Calculated properties

## Ti2Zn2Ga in Cmmm
DFT (r2SCAN) results
E_f: -0.25 eV atom⁻¹

## CaPd6Ag6 in Immm
DFT (r2SCAN) results
E_f: -0.19 eV atom⁻¹

## YMgCo2Ni2 in Imm2
DFT (r2SCAN) results
E_f: -0.19 eV atom⁻¹

## TlPbO(AsO4) in C2/c
DFT (r2SCAN) results
E_f: -1.24 eV atom⁻¹